Calculations on one HF molecule on free-standing monolayer h-BN with a ten-atom hole (two fused rings) whose 8 rim atoms each carry one H (the relaxed defect's two sides differ, and one is called the upper) with HSE06-D3(BJ) on r2SCAN+rVV10 geometries (remark: r2SCAN+rVV10 missed its lab check on the few such cases measured; partly strain, at r2SCAN+rVV10's lattice constant; only a gas that has settled in a well meets a barrier) yield an energy of the penetration transition state with respect to the free gas of -0.201 eV.